Calculated properties

With DFT (r2SCAN), we obtain for FeGa6Ge2 (space group #189) an enthalpy of formation of 0.1 eV per atom.
Calculations on Ca3Tc2O7 (space group #36) with hybrid DFT (HSE06) yield an enthalpy of formation of -2.4 eV per atom.
Calculations on TiTaC2 (space group #123) with DFT (r2SCAN) yield an enthalpy of formation of -0.9 eV per atom.
With r2SCAN+U, we obtain for Fe5Cr(PO4)6 (space group #146) an enthalpy of formation of -2.2 eV per atom.
With r2SCAN+rVV10, we obtain for CdZnSe2 (space group #115) an enthalpy of formation of -0.8 eV per atom.
With hybrid DFT (HSE06), we obtain for CaCrP2O7 (space group #2) an enthalpy of formation of -2.6 eV per atom.
With DFT (r2SCAN), we obtain for hexagonal yttrium indium oxide (space group #185) an enthalpy of formation of -2.9 eV per atom.
With DFT (r2SCAN), we obtain for ZrFe3Ge2 (space group #194) an enthalpy of formation of -0.3 eV per atom.
Calculations on La3Ni4As4 (space group #71) with r2SCAN+rVV10 yield an enthalpy of formation of -1.1 eV per atom.
With hybrid DFT (HSE06), we obtain for LiCoCrO4 (space group Imma) an enthalpy of formation of -1.8 eV per atom.
With DFT (r2SCAN), we obtain for Na2W2O7 (sodium ditungstate) (space group #36) an enthalpy of formation of -2.3 eV per atom. Measurements on Na2W2O7 (Cmce) find a formation enthalpy of -574.8 kcal/mol (298 K).
With DFT (r2SCAN), we obtain for Cu2TcI6 (space group #14) an enthalpy of formation of -0.2 eV per atom.
With DFT (r2SCAN), we obtain for Bi4Au3O12 (space group #204) an enthalpy of formation of -0.8 eV per atom.
Calculations on AgPdO2 (space group P2/m) with r2SCAN+rVV10 yield an enthalpy of formation of -0.5 eV per atom.
Calculations on Te3Se (space group C2/m) with r2SCAN+rVV10 yield an enthalpy of formation of 0.1 eV per atom.
Calculations on B8O (space group Cm) with DFT (r2SCAN) yield an enthalpy of formation of -0.6 eV per atom.